Simulation summary

We ran DFT (r2SCAN) on an In atom (bonded to 6 O; 3.58 Å from the defect) at an O vacancy (charge 0; the missing O was bonded to 3 In and 1 Ga; nearest metals In at 1.7 Å, In at 2.2 Å, Ga at 2.2 Å, In at 2.3 Å and Ga at 3.5 Å) in InGaZnO₄ in the amorphous state (remark: such values missed their lab check, which had only other elements; a learned potential made the glass; it may ionize in a larger cell) and found that its ¹¹⁵In NQCC (C_Q) is 239 MHz and its electric field gradient asymmetry parameter is 0.48.
We ran HSE06 on r²SCAN geometries on an In atom (bonded to 6 O; 3.81 Å from the defect) at an O vacancy (charge 0; the missing O was bonded to 2 In, 1 Ga and 1 Zn; nearest metals Ga at 1.3 Å, In at 2.0 Å, In at 2.4 Å, Zn at 2.5 Å and In at 3.5 Å) in a-InGaZnO (In:Ga:Zn = 4:1:1) (remark: such values missed their lab check, which had only other elements; a learned potential made the glass) and found that its ¹¹⁵In NQCC (C_Q) is 262 MHz.